Computed values

A top Ni atom (originally bonded to 5 Cl) carrying 1 Me2amd (the surface has 1 Cl fewer; Me2amd = N,N'-dimethylacetamidinate) on NiCl2(10-14) surface (1.44 nm² cell) was studied in r2SCAN+rVV10, where its Bader charge of the Ni atom equals 1.12 e, its total Bader charge of the ligands equals -0.37 e, its outward displacement of the Ni atom equals 0.32 Å, its length of the Ni atom's shortest bond to the surface equals 2.41 Å and its number of the Ni atom's remaining bonds to the surface equals 4.